Crystal; Symmetry; System; Method; Energy of Mn²⁺'s emission from r2SCAN+U [eV]
Ca2LaMg2Ge2O12As; No. 142; ion: Mn2+; r2SCAN+U, scaled to measurement; 1.56